First-principles data

Gd2S3-type Y2O3 (space group Pnma) by r2SCAN => pressure coefficient of the highest-frequency mode 4.3 cm-1/GPa, Grüneisen parameter of the highest-frequency mode 1.10, lowest mode gamma of vibrations at 50 cm-1 or higher 0.61, incompressibility 153 GPa [lab value: Y2O3 (cubic, Ia-3): bulk modulus = 150 GPa]
Al2H3O9P3 (space group No. 176), at 600 K by r2SCAN => intragranular κ_lat along the a axis (grain size 100 nm) 1.3 W m-1 K-1, lattice thermal conductivity along the b axis within a single 100 nm grain 1.3 W m-1 K-1, phonon thermal conductivity in the c direction inside one 100 nm grain 4.6 W m-1 K-1
TlPt2S3 (space group P-3m1), holes by HSE06 + SOC => peak thermoelectric power factor per relaxation time at room temperature for a thermopower magnitude of 100 μV/K or more 20 ×10¹⁰ W/(m K² s)
Mn(H2PO4)2·2H2O (space group P21/c) by r2SCAN+U+rVV10 => axial strain εa (%) at a volume strain of 1% 0.51, per cent change in b-axis length for a unit-cell volume change of 1 per cent 0.09, Δc/c (%) per 1% ΔV/V 0.14
BeS2Zn (space group No. 31) by r2SCAN => centroid of the Zn-projected phonon DOS 158 cm⁻¹, centroid of the Be-projected phonon DOS 475 cm⁻¹, centroid of the S-projected phonon DOS 288 cm⁻¹
Sr3Ca3SnS8 (space group R-3m), holes by r2SCAN + SOC => peak thermoelectric power factor per relaxation time at room temperature for a thermopower magnitude of 100 μV/K or more 11 ×10¹⁰ W/(m K² s)
AgPrSb2 (space group No. 129) by r2SCAN => electrical resistivity at 300 K 24.0 μΩ·cm
Ca2ScTaO6 (space group P21/c) by r2SCAN => band center of the strongest IR absorption 224 cm⁻¹, highest infrared intensity among the vibrational modes 1462 km/mol, infrared intensity sum 12360 km/mol, max. polar LO freq. 746 cm⁻¹